DFT results

| compound | space group | case | experiment | functional | result |
|---|---|---|---|---|---|
| perovskite MnTiO3 | - | transition: Néel | MnTiO3 (MnTiO3 II (corundum structure)): Curie-Weiss temperature -175 K (powder, magnetic susceptibility) | HSE06 fit to orders | mean-field Néel temperature T_N from HSE06 energy mapping 59 K; Weiss temperature θ from exchange constants fitted to HSE06 spin-configuration energies -125 K |
| ZrVO4 | P2/c, no. 13 | transition: Néel | - | HSE06 fit to orders | mean-field Néel temperature T_N from HSE06 energy mapping 9 K; Weiss temperature θ from exchange constants fitted to HSE06 spin-configuration energies -6 K; magnon bandwidth from HSE06 energy mapping 5 meV; spin-wave speed c from a spin model fitted to HSE06 energies of magnetic orderings 2.1 km s⁻¹ |